Simulation summary

compound & space group & functional & shear modulus [GPa] & Young's modulus [GPa] & Poisson ratio & density [g/cm³] & hydrostatic bulk modulus [GPa] & universal anisotropy index \\
\hline
Ga$_{3}$Pd$_{4}$MgSr$_{2}$ & P$\bar{4}$m2, #115 & DFT-r2SCAN & 20.0 & 55.5 & 0.38 & 6.81 & 79.6 & 1.2 \\
yttrium metaphosphate (YP$_{3}$O$_{9}$) & C222$_{1}$, #20 & DFT-r2SCAN & 39.1 & 101 & 0.30 & 3.29 & 80.9 & 1.1 \\
AlVGe & P3$_{2}$12, #153 & DFT-r2SCAN & 82.1 & 200 & 0.22 & 5.72 & 119 & 0.46 \\
Sr3Mo2N6 & Imm2 & DFT-r2SCAN & 29.7 & 77.1 & 0.30 & 5.09 & 34.2 & 13 \\
ZnPd$_{6}$Y & P4/mmm, #123 & DFT-r2SCAN & 40.1 & 110 & 0.38 & 10.4 & 149 & 2.6 \\
C$_{22}$H$_{28}$CoN$_{2}$O$_{10}$ & P$\bar{1}$, #2 & r2SCAN+rVV10 & 5.1 & 13.7 & 0.34 & 1.56 & 13.7 & 3.0 \\
IrTbSi & Pnma, #62 & DFT-r2SCAN & 73.7 & 190 & 0.29 & 11.7 & 150 & 1.0 \\
Pd$_{7}$Y & Fm$\bar{3}$m, #225 & DFT-r2SCAN & 47.6 & 130 & 0.36 & 10.8 & 158 & 2.0 \\
Mo$_{5}$W & Cmmm, #65 & DFT-r2SCAN & 133 & 345 & 0.30 & 11.7 & 281 & 0.19 \\
Ta$_{4}$CrS$_{8}$ & P6$_{3}$/mmc, #194 & DFT-r2SCAN & 69.2 & 164 & 0.18 & 7.37 & 81.3 & 0.39 \\
CaSrS$_{2}$ & P4/nmm, #129 & r2SCAN+rVV10 & 39.2 & 96.0 & 0.22 & 3.17 & 58.0 & 0.46 \\
LaIr2B2 & Fddd & DFT-r2SCAN & 59.8 & 163 & 0.36 & 11.8 & 197 & 1.2 \\
Fe3Pd2Pt & Cmmm & DFT-r2SCAN & 79.1 & 209 & 0.32 & 11.6 & 192 & 0.94 \\
CaRh4Si3 & P4/mmm & DFT-r2SCAN & 71.7 & 186 & 0.30 & 7.07 & 151 & 0.64 \\
TiCuY$_{2}$S$_{5}$ & Cmc2$_{1}$, #36 & DFT-r2SCAN & 47.1 & 120 & 0.28 & 4.43 & 90.1 & 0.11 \\
CuGeON & Pmc2$_{1}$, #26 & DFT-r2SCAN & 47.9 & 119 & 0.25 & 5.23 & 73.1 & 2.4 \\
PtCaSr$_{2}$ & Cmcm, #63 & r2SCAN+rVV10 & 13.3 & 33.7 & 0.27 & 4.85 & 23.4 & 0.37 \\
Pt$_{6}$NiCr$_{2}$ & Fmmm, #69 & DFT-r2SCAN & 102 & 267 & 0.31 & 17.2 & 229 & 0.37 \\
WLa$_{3}$O$_{6}$Cl$_{3}$ & P6$_{3}$/m, #176 & DFT-r2SCAN & 52.5 & 134 & 0.27 & 6.33 & 98.1 & 0.13 \\
Ir$_{2}$SrB$_{2}$ & Fddd, #70 & DFT-r2SCAN & 72.6 & 192 & 0.32 & 10.7 & 178 & 0.74 \\
AlPt$_{4}$La & Cmmm, #65 & DFT-r2SCAN & 58.1 & 157 & 0.35 & 14.3 & 171 & 1.0 \\
VCr$_{4}$CuSe$_{8}$ & F$\bar{4}$3m, #216 & DFT-r2SCAN & 32.5 & 85.7 & 0.32 & 5.46 & 79.4 & 0.15 \\
CuK$_{2}$P$_{3}$S$_{9}$ & P2$_{1}$/c, #14 & r2SCAN+rVV10 & 8.7 & 22.6 & 0.30 & 2.35 & 17.8 & 1.0 \\
Sc2V3Si4 & P21/c & DFT-r2SCAN & 110 & 261 & 0.19 & 4.42 & 138 & 0.10 \\